a-GaZnO (Ga:Zn = 1:5), Zn atom (bonded to 4 O at 1.92 to 2.02 Å) (the lower in coupling of 2 such), pristine structure from quench run 5 by HSE06 on r2SCAN geometries (remark: such values missed their lab check; a learned potential made the glass) → quadrupole coupling C_Q of ⁶⁷Zn -21.1 MHz
a-InZnO (In:Zn = 1:5), Zn atom (bonded to 4 O; 3.93 Å from the defect) at an O vacancy (charge +2; the missing O was bonded to 2 In and 2 Zn; nearest metals Zn at 2.0 Å, In at 2.4 Å, Zn at 2.6 Å, In at 2.9 Å and Zn at 3.3 Å) by r²SCAN (remark: such values missed their lab check; a learned potential made the glass) → quadrupole coupling C_Q of ⁶⁷Zn -17.3 MHz, field-gradient asymmetry η 0.78